DFT results

HISS run on Sr₈Ca (space group I4/mmm) finished: calculated band gap = 0.00 eV
PET-OMat-S (machine-learned potential) run on ordered Hf₁.₅Zr₀.₅IrGa₃ (space group R3m) finished: formation energy = -0.56 eV/atom
PBEsol+DMFT run on Ba₃FeSn₂O₉ (space group P3̄m1), neutral interstitial O (Oᵢ), 30 atoms/cell finished: largest lasting moment of a d shell in the paramagnet = 3.858 μB, largest instantaneous moment of a d shell = 3.978 μB
r2SCAN run on Sr₂SnS₃ (space group C2/c) (remark: doubtful) finished: hole mass (harmonic mean over directions) = 0.489 m_e
PBEsol run on ordered CoSbTe₀.₇₅S₀.₂₅ (space group P1) finished: formation energy = -0.29 eV/atom
HSEsol run on blue gold (AuIn₂), substitutional Ag on the In site (Ag_{In}), 12.5% Ag doping finished: density of states within about 0.4 eV of the Fermi level = 0.331 states/eV per atom
r2SCAN+D3(BJ) run on Ca4Ag2Ga (space group R-3m) finished: volume = 27.2 Å³/atom
r2SCAN run on Sc6PtTe2 (space group P-62m), (10-10) surface, 6.7 Å film finished: surface energy = 0.87 J/m2
rev-vdW-DF2 run on BeInAlSe4 (space group I-4) finished: calculated widest gap near the Fermi level = 1.512 eV, calculated gap between filled and empty levels = 1.512 eV
vdW-DF-C09 run on AsS₂, neutral S vacancy (V_{S}) (next to 2 As) in a sheet, 30 atoms/cell (remark: doubtful) finished: ionization potential = 5.41 eV
rVV10 run on TaMo₃S₄Se₄ (space group Pm), nanosheet, 2L finished: calculated band gap = 0.00 eV
PBEsol run on CsAlSe2 (space group C2/c) finished: calculated smallest direct gap = 2.807 eV